Crystal & Symmetry & Functional & Mean atomic volume [Å³/atom] \\
\hline
W3Mo2 & R-3m & optB86b-vdW & 16 \\